DFT results

HfVS4 (P-3m1), Nb substituting for V, 1 in 4 by LDA (remark: doubtful: it includes the strain energy of another functional's geometry) => substitution energy -0.8 eV